Calculated properties

| Compound | Symmetry | Theory | Enthalpy of formation [eV atom⁻¹] |
|---|---|---|---|
| LaAlP₂O₈ | P3̄ | r2SCAN meta-GGA | -3.06 |